{"formula": "VCdI4", "case": "neutral vanadium-on-I antisite (next to 1 Cd and 2 V) in a sheet, supercell size: 36 atoms", "xc": "HSEsol", "theoretical widest gap near the Fermi level [eV]": 1.642, "theoretical gap between filled and empty levels [eV]": 1.642, "net spin moment of the cell [μB]": 20, "largest spin moment on one atom [μB]": 2.824}
{"formula": "BaMgAg2V2O8", "sg": "P-3, #147", "case": "Sn_V center, 1 out of 6", "xc": "r2SCAN+rVV10", "theoretical widest gap near the Fermi level [eV]": 2.602, "theoretical gap between filled and empty levels [eV]": 0.022}
{"formula": "MgBeZn2O4", "sg": "I-42m, #121", "case": "Al_Mg center, 1 out of 4", "xc": "DFT-PBEsol", "theoretical widest gap near the Fermi level [eV]": 1.993, "theoretical gap between filled and empty levels [eV]": 0.000}
{"formula": "NaIn2GaI4", "sg": "P2/m, #10", "case": "V_Ga⁰ center, supercell size: 32 atoms", "xc": "hybrid DFT (HSE06)", "theoretical widest gap near the Fermi level [eV]": 2.016, "theoretical gap between filled and empty levels [eV]": 0.000}
{"formula": "Al8P2As3Sb3", "sg": "Cm, #8", "case": "S_Sb center (site 3 of 3), 1 out of 6", "xc": "hybrid DFT (HSE06)", "theoretical widest gap near the Fermi level [eV]": 1.037, "theoretical gap between filled and empty levels [eV]": 0.000}
{"formula": "ordered Ga0.75Al0.25N", "sg": "P3m1, #156", "case": "C_N center (site 8 of 8), 12.5% C-doped", "lab value": "Ga0.75Al0.25N (alloy): optical gap = 4.2 eV (film, nanostructure, 10 K, approximate absorption edge, waveguide layer in GaN quantum dot heterostructure, photoluminescence excitation)", "xc": "PBEsol0", "theoretical widest gap near the Fermi level [eV]": 1.777, "theoretical gap between filled and empty levels [eV]": 0.000}
{"formula": "Ba2CdSe3", "sg": "Pnma", "case": "Bi substituting for Cd, 1 in 8", "xc": "DFT-PBEsol", "theoretical widest gap near the Fermi level [eV]": 1.595, "theoretical gap between filled and empty levels [eV]": 0.000}
{"formula": "Cd2SnSe4", "sg": "I-4, #82", "case": "Ti_Sn center, 1 out of 5", "xc": "r2SCAN+SOC", "theoretical widest gap near the Fermi level [eV]": 1.387, "theoretical gap between filled and empty levels [eV]": 1.387}
{"formula": "rhombohedral BiAlO3", "sg": "R3c", "case": "Ga substituting for Al, 1 in 8", "xc": "M08-HX", "theoretical widest gap near the Fermi level [eV]": 7.114, "theoretical gap between filled and empty levels [eV]": 7.114}
{"formula": "Cd5Zn3S3Se5", "sg": "P3m1, #156", "case": "Ga_Cd center (site 1 of 5), 20% Ga-doped", "xc": "hybrid DFT (HSE06)", "theoretical widest gap near the Fermi level [eV]": 0.210, "theoretical gap between filled and empty levels [eV]": 0.000}
{"formula": "A-type Y2O3", "sg": "P-3m1", "lab value": "Y2O3 (Ia-3): band gap = 5.6 eV (approximate value)", "xc": "TASK", "theoretical widest gap near the Fermi level [eV]": 5.675, "theoretical gap between filled and empty levels [eV]": 5.675}
{"formula": "MgZn7S5Te3", "sg": "Cm, #8", "case": "Hg_Zn center (site 4 of 7), 1 out of 14", "xc": "hybrid DFT (HSE06)", "theoretical widest gap near the Fermi level [eV]": 1.699, "theoretical gap between filled and empty levels [eV]": 1.699}
{"formula": "ZnTiNb2O8", "sg": "P2, #3", "case": "V_O⁰ center (site 2 of 4), supercell size: 24 atoms", "xc": "hybrid DFT (HSE06)", "theoretical widest gap near the Fermi level [eV]": 2.800, "theoretical gap between filled and empty levels [eV]": 1.329, "net spin moment of the cell [μB]": 2, "largest spin moment on one atom [μB]": 0.826}
{"formula": "wolframite-type MgWO4", "sg": "P2/c, #13", "lab value": "band gap = 4.06 eV (wolframite, direct, optical absorption)", "xc": "hybrid DFT (HSE06)", "theoretical widest gap near the Fermi level [eV]": 4.776, "theoretical gap between filled and empty levels [eV]": 4.776}
{"formula": "ordered MoS1.75Te0.25", "sg": "P3m1, #156", "xc": "MN12-SX", "theoretical widest gap near the Fermi level [eV]": 0.457, "theoretical gap between filled and empty levels [eV]": 0.457}
{"formula": "Sc2ZnVO6", "sg": "P1, #1", "case": "Vac_O⁰ center (site 5 of 6), supercell size: 30 atoms", "xc": "hybrid DFT (HSE06)", "remark": "doubtful: the cell isn't fully relaxed", "theoretical widest gap near the Fermi level [eV]": 2.111, "theoretical gap between filled and empty levels [eV]": 2.111, "net spin moment of the cell [μB]": 5, "largest spin moment on one atom [μB]": 1.597}